## BaHfSn2O7 (space group C2)
r²SCAN results
CBM effective mass: 0.41 m0

## ZrV4W (space group F-43m), neutral vanadium-site vacancy, 24-atom cell, from the pure elements
r²SCAN results
defect formation enthalpy ΔHf: 2.57 eV

## UCrO4 (space group P21/c), (001) surface, 8.0 Å film
HSE06 results
remark: doubtful
conduction band minimum below the vacuum level: 2.55 eV

## Li3TaO4 (space group P2/c), Zn replacing Li (site 3 of 3), 1 in 12
GGA-PBEsol results
unit cell dimension a: 5.124 Å
lattice parameter b: 6.034 Å
c lattice constant: 5.131 Å
mean distance between the dopant and its 6 nearest neighbours: 2.118 Å
relative change in mean atomic volume: 1.013 %

## SrMo2Si2C (space group P4/mmm), O replacing C, 1 in 4
HSE06 results
density of states N(E) averaged over approximately EF ± 0.4 eV: 0.332 states/eV per atom

## TaW2Mo3 (space group P4/mmm)
r²SCAN results
unit cell dimension a: 3.175 Å
c lattice constant: 9.555 Å

## Sr2NiSi3 (space group P-62m)
SOGGA results
density of states N(E) averaged over approximately EF ± 0.4 eV: 0.350 states/eV per atom

## face-centered cubic Zr, neutral B at an interstitial site, 27-atom cell
r2SCAN+SOC results
density of states N(E) averaged over approximately EF ± 0.4 eV: 1.291 states/eV per atom

## ordered In0.25Ga0.75Te (space group P63mc), Ge replacing Ga (site 3 of 3), 1 in 18
r2SCAN+D3(BJ) results
unit cell dimension a: 4.132 Å
c lattice constant: 34.36 Å
mean distance between the dopant and its 4 nearest neighbours: 2.693 Å
relative change in mean atomic volume: 0.043 %

## scheelite GdNbO4(101) surface, 4.7 Å film
r2SCAN+SOC results
ionization potential: 5.40 eV

## WCo4Al (space group P-3m1)
r2SCAN+rVV10 results
net magnetization: 1.12 Bohr magnetons per atom

## InSbSeTe2 (space group R-3m), sheet, 1 layer
rev-vdW-DF2 results
E_form: -0.18 eV/atom

## Ca4Rh2Zn3(100) surface (space group C2/m), 14.5 Å film
LDA results
remark: doubtful
density of states N(E) averaged over approximately EF ± 0.2 eV: 0.483 states/eV per atom

## InBi2Te4 (space group R-3m), 2D form, 1 layer
LDA results
calculated VBM–CBM gap: 0.00 eV

## Sn2SiSe2S2 (space group Cm)
HSE06 results
remark: doubtful: the cells may differ in a second way, such as a distortion that only some of them made, so their differences needn't come from the stated change
CBM effective mass: 0.50 m0

## Zr3O (space group P6322), Cl replacing O, 1 in 6
GGA-PBEsol results
density of states N(E) averaged over approximately EF ± 0.4 eV: 0.702 states/eV per atom

## AgIn8 (space group I4/mmm), (100) surface, 19.6 Å film
LDA results
density of states N(E) averaged over approximately EF ± 0.2 eV: 0.415 states/eV per atom

## TiPdSi (space group P-62m), (10-10) surface, 3.7 Å film
PET-MAD-S 1.6 (machine-learned potential) results
E_surf: 2.18 J m-2

## Ba2Zn2SiSn(11-20) surface (space group P-6m2), 4.5 Å film
LDA results
calculated direct gap Eg,dir: 0.754 eV

## Cd6SeTe5 (space group P1), I replacing Se, 1 in 4
r²SCAN results
substitution energy E_sub: 1.13 eV

## Mg3Sc4Hf (space group P4/mmm), (110) surface, 6.8 Å film
GGA-PBEsol results
density of states N(E) averaged over approximately EF ± 0.2 eV: 1.537 states/eV per atom

## LiZrPdIn (space group F-43m), neutral Zr-on-Pd antisite defect, 32-atom cell
r²SCAN results
remark: doubtful: the moment doesn't fit the electron count, so bands are partly filled on this k-mesh
net spin magnetization integrated over the cell: 3.486 μ_B
largest atomic spin magnetic moment: 0.927 μ_B

## Pt2PdSi4 (space group R-3m)
GGA-PBEsol results
density of states N(E) averaged over approximately EF ± 0.4 eV: 0.319 states/eV per atom

## TiW3N4 (space group Imm2), (100) surface, 5.7 Å film
HSE12s results
calculated VBM–CBM gap: 0.00 eV

## 1T-TiS2, Co replacing Ti, 1 in 9
SevenNet-0 (machine-learned potential) results
remark: doubtful: it includes the strain energy of another functional's geometry
substitution energy E_sub: 3.35 eV

## RuIr2Si2 (space group P-3m1)
MACE-MPA-0 (machine-learned potential) results
bulk elastic modulus: 237 GPa

## delafossite AgInO2, Au replacing In, 1 in 7
HSE06 results
calculated widest gap in the density of states around EF: 1.424 eV
calculated HOMO-LUMO energy gap ΔEHL: 1.424 eV
net spin magnetization integrated over the cell: 2 μ_B
largest atomic spin magnetic moment: 0.880 μ_B
measured: undoped AgInO2 (R-3m): band gap 2.0 eV

## Ti3MoC3N (space group R3m), (11-20) surface, 7.6 Å film
GGA-PBEsol results
E_surf: 3.37 J m-2

## SrAsH (space group R3m), neutral O interstitial, 48-atom cell, from the pure elements
MACE-MPA-0 (machine-learned potential) results
defect formation enthalpy ΔHf: -2.46 eV

## BiSO(100) surface (space group I4/mmm), 3.9 Å film
LDA results
remark: doubtful: it includes the strain energy of another functional's geometry
E_surf: 0.51 J m-2

## Ca2BiI (space group R-3m), neutral Bi vacancy, 28-atom cell, from the pure elements
GGA-PBEsol results
remark: doubtful
defect formation enthalpy ΔHf: 3.00 eV

## Ru2ZnO6(101) surface (space group P42/mnm), 8.1 Å film
MACE-MPA-0 (machine-learned potential) results
E_surf: 0.83 J m-2